Calculated properties

SnSi6C3Ge4 (Cm, No. 8), uniaxial strain ∥ [100]: -1.5% by r2SCAN => density of states within about 0.4 eV of the Fermi energy 0.156 states/eV per atom
C10H6Tl2F4N4 (C2/m, No. 12), P = 1 GPa by LDA => electron effective mass 1.80 m_e
Co2Pt (Cmcm), -1.2% uniaxial strain along [100] by MEAM (force field) => volume per atom 13 Å^3/atom
caesium silver bismuth bromide (Fm-3m, No. 225) by SCAN => hole eff. mass (directional harmonic avg.) 0.364 m_e